am-InGaZnO4, O atom (bonded to 3 Ga; 3.76 Å from the defect) at interstitial H (charge +1; as a hydroxyl; nearest metals Ga at 2.5 Å, In at 2.6 Å, In at 2.7 Å, In at 2.9 Å and Ga at 2.9 Å) | DFT-r2SCAN (remark: such values missed their lab check; a learned potential made the glass; includes a lasting rearrangement of the glass) | NQCC C_Q for ¹⁷O 4.90 MHz | EFG tensor asymmetry 0.36